Formula	Symmetry	Case	Functional	Remark	Specific surface energy [J m-2]
CaLa$_{2}$Te$_{3}$ (10$\bar{1}$0) surface	P$\bar{3}$m1, trigonal	7.8 Å film	PET-OMAD-S (machine-learned potential)	-	0.82
β-NaFeO2-type zinc germanium nitride (010) surface	-	12.8 Å film	LAK	doubtful: it includes the strain energy of another functional's geometry	1.86
SnGeSeTe (010) surface	R3m, rhombohedral	8.3 Å film	AM05	doubtful: it includes the strain energy of another functional's geometry	0.28
Y$_{2}$Al$_{3}$Si$_{2}$ (100) surface	C2/m, monoclinic	19.8 Å film	DFT-PBEsol	-	1.40
beta-MoNi$_{4}$ (100) surface	-	8.5 Å film	DFT-PBEsol	-	3.20
Mn$_{2}$HfWO$_{8}$ (010) surface	Cmmm, orthorhombic	3.5 Å film	r2SCAN+rVV10	not the ground state	0.71
Ru2PtCuAl2	P4/mmm	(110) surface, 8.5 Å film	r2SCAN+rVV10+SOC	doubtful: it includes the strain energy of another functional's geometry	2.19
TiTa$_{6}$Nb$_{2}$ (11$\bar{2}$0) surface	P$\bar{3}$m1, trigonal	9.2 Å film	hybrid DFT (HSE06)	doubtful: it includes the strain energy of another functional's geometry	2.45